Calculated properties

compound & space group & case & functional & remark & result \\
\hline
monoclinic HfO2 & P21/c & Mg on Hf's site next to Sn on Hf's site, charge -1, spin 1/2, about C1 symmetry, nucleus: O with 1 Sn at 2.04 Å and 2 Hf at 2.07 to 2.18 Å, 2.72 Å from the atom with the most spin & r2SCAN on HSE06 geometries & this charge is never the stable one & oxygen-17 quadrupole coupling constant (QCC) -3.63 MHz; integrated spin magnetization in the atom's Voronoi volume 0.054 electrons \\
zeta-diniobium pentoxide & - & Co at an interstitial site & HSE06 & a lower state may be missing; this method missed its lab check on levels & zero-phonon line energy E$_{ZPL}$ for capture of an electron by the defect with charge +4 3.40 eV; lattice relaxation energy for electron capture by the +4 charge state 0.82 eV; avg. phonon energy (e⁻ capture at q = +4) 73 meV; lower-bound Huang-Rhys factor for capture of an electron by the defect with charge +4 11.3; classical barrier for nonradiative electron capture in the +4 charge state 2.02 eV; E$_{em}$ (radiative e⁻ capture, initial charge +4) 2.58 eV \\
ZnInGaO$_{4}$ (IGZO) & R3m, #160 & substitutional Sr impurity at the Zn site, ordered model, neutral, 1e20 defects/cm³, averaged over directions & PBEsol (partly with r2SCAN force constants) + T-matrix and Boltzmann transport & the same calculation in r2SCAN missed its lab check; the real, disordered material conducts heat much less well & κ$_{L}$ (300 K, boundary MFP 20 nm) 4.67 W/(m K); κ$_{L}$ (300 K, boundary MFP 100 nm) 7.23 W/(m K); κ$_{L}$ (300 K, boundary MFP 1000 nm) 10.7 W/(m K) \\
near-interface Ge vacancy in SiO$_{2}$/Si$_{0.75}$Ge$_{0.25}$(110) (Si$_{0.75}$Ge$_{0.25}$ pseudomorphic to Si) & - & 4.8 Å into the Si0.75Ge0.25 from interface 1, at a site bonded to 1 Ge + 3 Si, Fermi level at the VBM of Si0.75Ge0.25, against Ge & r2SCAN & one site in one model; not checked against measurements & formation energy, charge state +1 3.74 eV; formation energy, charge state -2 4.01 eV \\
CH$_{3}$CH$_{2}$I* → C$_{2}$H$_{5}$* + I* step on an Ru(0001) surface pre-dosed with 4.9 C$_{2}$H$_{5}$ per nm² & - & 1.02 nm² cell & harmonic transition-state theory on RPBE//rev-vdW-DF2 & the layer has a lower arrangement that the search missed; the program warned about an electronic state; the search may have missed a lower arrangement of the layer; any barrier to entering the layer is left out & log₁₀ of the reaction probability per gas-surface collision at 300 °C, without blocking by the layer -13.7 \\
4H-SiC(0001) with one OH on every top-layer Si atom & - & ordered monolayer of the silanetriol C6H8O3Si (O-H* + R-Si(OH)3 → O-Si(OH)2R* + H2O, R = phenyl), 4.88 molecules per nm², 2 per cell & rev-vdW-DF2 & this kind of calculation missed its lab check; on the hexagonally stacked one of this polytype's two terraces; the silanes aren't cross-linked & film thickness from the topmost atom of the uncoated substrate to the topmost atom of the monolayer, ignoring hydrogen 6.1 Å \\
non-crystalline In-Ga oxide of metal composition In:Ga = 2:1 & - & In atom (bonded to 6 O; 3.78 Å from the defect) at interstitial H (charge -1; as a hydroxyl; nearest metals Ga at 2.5 Å, In at 2.6 Å, In at 2.7 Å, Ga at 2.8 Å and In at 3.5 Å) & HSE06 on r2SCAN geometries & such values missed their lab check, which had only other elements; a learned potential made the glass; it may ionize in a larger cell; metals trap two of the electrons, and in HSE06 such forms are almost never as stable as charge +1 & C_Q (e²qQ/h) of ¹¹⁵In -168 MHz \\
a single In adatom at an A step (with a square microfacet) of Rh(111) & - & - & PBEsol & - & total-energy difference, adatom at the base of the step minus adatom on the terrace -0.977 eV \\
Si0.5Ge0.5(100)-(2×1), with one Cl on each dimer atom & - & one impact of a neutral 25 eV Kr atom, incident along the normal, on a line that passes 0.53 Å from Cl 2.0 Å above the top and 1.22 Å from Ge at the top, slab at 0 K, depths below the host's highest atom, negative above it & r2SCAN molecular dynamics & one trajectory, not a mean & instantaneous slab kinetic energy (t = 565 fs) 4.26 eV \\
GaN (gallium mononitride) & - & substitutional Pd impurity at the Ga site, charge 0, spin 3/2, about C3v symmetry, nucleus: N with 4 Ga at 1.94 to 1.95 Å, 4.92 Å from the atom with the most spin, mean of 3 alike & PBEsol on HSE06 geometries & - & a$_{iso}$(¹⁴N) 1.08 MHz; nitrogen-14 anisotropic hyperfine parameter (A∥ − a)/2 0.33 MHz; ¹⁴N NQCC 0.06 MHz; integrated spin magnetization in the atom's Voronoi volume 0.018 electrons \\
amorphous indium gallium zinc oxide with an atomic ratio of In:Ga:Zn = 1:2:1 & - & 11 O atoms (those within 4 Å of the defect) at interstitial H (charge -1; as H on metal; nearest metals Ga at 1.7 Å, In at 2.1 Å, Zn at 3.5 Å, Ga at 3.6 Å and Ga at 3.8 Å) & r2SCAN & not checked against measurements; a learned potential made the glass; usually not the lowest form at this charge; includes a lasting rearrangement of the glass; without the cell's charged background, about 0.2 eV higher per unit of positive charge & initial-state contribution to the mean oxygen 1s binding-energy shift from the same atoms in the absence of the defect -0.04 eV \\
zinc substituting for hafnium near the interface of amorphous HfO$_{2}$ on amorphous InGa$_{3}$Zn$_{2}$O$_{8}$ & - & 2.5 Å into the amorphous HfO2 from interface 2, at a site bonded to 6 O & TASK & one site in one model; a metastable level in HSE06; includes a wider rearrangement of the stack; involves a charge at which the stack's own anions bond to each other; not converged with the cell's size; the same calculation in HSE06 missed its lab check & ε(0/-1) − E$_{VBM}$, a-InGa$_{3}$Zn$_{2}$O$_{8}$ 1.16 eV \\